DFT results

1. Ca4TeO3 in Pm-3m: PBEsol (remark: doubtful: the cell and its end members may not have kept one structure) alloy formation enthalpy from the Fm-3m parent compounds CaO and CaTe 683.6 meV per atom